First-principles data

Within rev-vdW-DF2, Ti(NH)I₂ on the N/Ti-terminated (100) surface of TiN is found to have a shortest bond from adsorbate Ti to surface N of 1.98 Å, a shortest bond from adsorbate Ti to surface Ti of 2.80 Å, a shortest bond from adsorbate I to surface Ti of 3.09 Å, a shortest bond from adsorbate N to surface Ti of 2.04 Å, a Ti-I bond length within the adsorbate of 2.68 Å and a Ti-N bond length within the adsorbate of 1.80 Å.